Simulation summary

a 4-atom Fe cluster on monolayer 1T-PtSe2, lowest heaped or upright form / r²SCAN+rVV10 / shortest Fe-Fe internuclear distance in the cluster: 2.29 Å / min. distance to a surface selenium atom: 2.35 Å / Q_Bader of the cluster: 1.57 e / net spin magnetisation of the cluster by Hirshfeld partitioning: 11.9 μB / energy to detach the cluster from the support with its shape held frozen (positive if bound): 3.87 eV
Fe_5 on fully CH₃-terminated Si(111) (one CH₃ on each top Si atom), most stable of the structures adsorbed flat / r²SCAN+rVV10 (remark: may include a change of the surface itself; an atom lies within the surface; the lowest form lies wholly beneath the top layer; the flat form isn't level) / shortest Fe-Fe internuclear distance in the cluster: 2.50 Å / min. distance to a surface silicon atom: 2.25 Å / net spin magnetisation of the cluster by Hirshfeld partitioning: 4.9 μB / energy to detach the cluster from the support with its shape held frozen (positive if bound): 11.58 eV